First-principles data

Compound, Space group, System, Theory, Result
ThCr2Si2-type Co2ScSi2, -, -, r²SCAN, shear modulus 106 GPa; Young's modulus 263 GPa
Cd2O8Sn3, C2/m, "temperature: 900, bands: hse06, carriers: electrons, doping: 19", perturbation theory (r2SCAN), high-frequency dielectric constant used as input to AMSET 4.0